First-principles data

At the r2SCAN+rVV10 level, a Co atom (in C6H5CoO; bonded to 6 C, and to 3 Ir of the surface) of the adsorbed product of the step CoCp(CO)2 → Co(C5H5)(CO)* + CO* on bare Ir(111) (coverage 0.98 per nm²) (remark: the product may have lower forms) shows a shortest bond length Co-C of 1.92 Å, a longest bond length Co-C of 2.10 Å, a shortest bond length Co-Ir (to the surface) of 2.46 Å, a longest bond length Co-Ir (to the surface) of 2.68 Å and a height above the adsorbate-free surface's top heavy atom of 2.1 Å.
According to r2SCAN+rVV10, a Co atom (bonded to 7 C) of intact adsorbed CoCp(CO)2 on Mo(110)-(2×1) with 0.5 ML of O in threefold hollow sites (surface coverage 0.89 nm⁻²) has a shortest bond length Co-C of 1.78 Å, a longest bond length Co-C of 2.09 Å and a height above the adsorbate-free surface's top heavy atom of 1.5 Å.
At the r2SCAN+rVV10 level, a Co atom (bonded to 7 C, and to Hf of the surface) of intact adsorbed CoCp(CO)2 on hydroxylated monoclinic HfO2(-111), with 2.3 terminal OH and 2.3 bridging OH per nm² (coverage 0.76 per nm²) (remark: a bond of the surface opens) shows a shortest bond length Co-C of 1.67 Å, a longest bond length Co-C of 2.10 Å, a bond length Co-Hf (to the surface) of 3.10 Å and a height above the adsorbate-free surface's top heavy atom of 1.4 Å.
At the r2SCAN+rVV10 level, a Co atom (bonded to 7 C, and to Si of the surface) of intact adsorbed CoCp(CO)2 on clean Si-Co-Si trilayer-terminated CoSi2(111) (surface coverage 0.91 nm⁻²) (remark: partly dissociated, with a bond stretched by over 18%) shows a shortest bond length Co-C of 1.73 Å, a longest bond length Co-C of 2.14 Å, a bond length Co-Si (to the surface) of 2.34 Å and a height above the adsorbate-free surface's top heavy atom of 2.2 Å.
At the r2SCAN+rVV10 level, a Co atom (in C7H5CoO2; bonded to 7 C, and to Si of the surface) of reacted CoCp(CO)2 (inserted into a surface Si-O bond) on dehydrated a-SiO2 (strained, exposed Si sites, 1.4 free OH nm⁻²) (surface coverage 0.69 nm⁻²) (remark: one small patch, and a learned potential made the glass; the surface is metastable, as it has a lower form; other products may be lower) shows a shortest bond length Co-C of 1.71 Å, a longest bond length Co-C of 2.11 Å, a bond length Co-Si (to the surface) of 2.22 Å and a height above the adsorbate-free surface's top heavy atom of 0.5 Å.